{"compound": "the reaction CH3CCHCCH3* → CH3CCHCCH2* + H* on Al/Ir-terminated IrAl(110)", "method": "RPBE//rev-vdW-DF2", "forward activation barrier from the adsorbed reactant [eV]": 1.30}
{"compound": "monoclinic HfO2", "space_group": "P21/c", "system": "nitrogen substitutional on oxygen paired with an aluminum substitutional on hafnium (N_{O}–Al_{Hf}), charge +1, spin 1/2, on the O site with 3 Hf at a mean 2.08 Å, about C1 symmetry, nucleus: Hf with 7 O at 2.03 to 2.27 Å, 4.38 Å from the atom with the most spin", "method": "HSE06", "remark": "this charge is never the stable one; the isotropic part lacks core polarization", "isotropic hyperfine coupling constant of ¹⁷⁷Hf [MHz]": 3.81, "¹⁷⁷Hf anisotropic hyperfine parameter b (A∥ = a + 2b) [MHz]": 0.39}